DFT results

HSE06 predicts that ZnCa₃RbPAs₂ [Pmm2] has a theoretical smallest direct gap of 0.822 eV and a hole effective mass (harmonic mean over directions) of 0.802 m_e. TPSSh gives Au₂KRbSeS [Amm2] a theoretical smallest direct gap of 2.900 eV. r2SCAN predicts that PbAg₂SrCl₆ [R3̄] ([11̄00] axis strained uniaxially by +0.75%) has a theoretical smallest direct gap of 3.891 eV. PBEsol predicts that Al₂Ga₂InP₅ [I4̄m2] has a theoretical smallest direct gap of 1.234 eV. LDA predicts that Na2LiTlI4 [Cmmm] (-1% biaxial strain in the (010) plane) has a theoretical smallest direct gap of 3.020 eV. GW (G₀W₀@HSE06) predicts that HgCdZn₂S₃Se [Pm] ((001) plane strained biaxially by +2.4%) has a theoretical smallest direct gap of 1.787 eV. TM predicts that Cs₂SeI₄ [I4/mmm] ((001) plane strained biaxially by -1.5%) has a theoretical smallest direct gap of 1.724 eV. MN12-SX gives Ga₂Ru [Fddd] a theoretical smallest direct gap of 1.570 eV. HSE06 gives KRb3Pt2H4 [P-4m2] (-0.8% uniaxial strain along [100]) a theoretical smallest direct gap of 2.846 eV. r2SCAN predicts that Cs2Na2Mg4SbAs3 [I4mm] (-1.2% biaxial strain in the (001) plane) has a theoretical smallest direct gap of 1.369 eV. DD-PBE0 gives Mg₂CaP₂ [P3̄m1] a theoretical smallest direct gap of 3.123 eV. GW (G₀W₀@r²SCAN) predicts that magnesium hexafluorotitanate [Fm3̄m] has a theoretical smallest direct gap of 8.998 eV. r²SCAN+D3(BJ) gives Cu2MgSnS2Se2 [C2] a theoretical smallest direct gap of 0.431 eV. GW (G₀W₀@PBE) gives Hf₂KN₃ [P3̄m1] a theoretical smallest direct gap of 3.348 eV. PBEsol predicts that ZrHfGe₂O₈ [Cm] (at the lattice parameters of HfTiGe₂O₈) has a theoretical smallest direct gap of 4.252 eV. r2SCAN gives ZnHgTe2 [P-4m2] a theoretical smallest direct gap of 0.474 eV.